First-principles data

r²SCAN+rVV10 run on AuPtTh in #187 finished: volume = 21.9 Å³ per atom
optB86b-vdW run on Cu2YLi2Te4 in #164 finished: theoretical band gap = 0.00 eV
HSE06 run on GaSeO4F in #62 finished: volume = 12.8 Å³ per atom
HSE06+D3 run on W2Sn5S13 in #149 finished: E_form = -0.58 eV atom⁻¹